DFT results

formula	space group	system	theory	remark	result
NbTaAl$_2$O$_8$	Cm, No. 8	+2.4% (010) biaxial strain	HSE06@PBE	-	calculated minimum direct band gap 5.879 eV
PtPd2Ni3Si3	Amm2	+2.25% shear strain between [010] and [001]	r2SCAN+rVV10	-	average DOS within approximately ±0.2 eV of the Fermi level 0.238 states/eV per atom
B$_3$P$_2$As	I$\bar{4}$m2, No. 119	-	GFN1-xTB (tight binding)	-	hole eff. mass (directional harmonic avg.) 0.222 m_e
Mn$_2$SeTe	R3m, No. 160	-	PBE+D2	not the ground state; doubtful	average DOS within approximately ±0.2 eV of the Fermi level 0.319 states/eV per atom; spin polarization ratio near the Fermi energy -37.08 %
CaCdO2	P4/mmm	+3.6% biaxial strain in the (001) plane	DFT (LDA)	-	lowest zone-centre optic mode frequency (negative when imaginary) 116.4 cm-1
FeReB$_8$	C2/m, No. 12	in the unit cell of CrFeB$_8$	DFT-PBE	-	average DOS within approximately ±0.2 eV of the Fermi level 0.239 states/eV per atom
AlGaSc$_2$O$_6$	R3, No. 146	-	MACE-MPA-0 (machine-learned potential)	-	compression modulus 187 GPa
IrCu2	P-3m1	-	DFT (r2SCAN)	doubtful	mean carrier speed at the Fermi energy 4.194 10⁵ m/s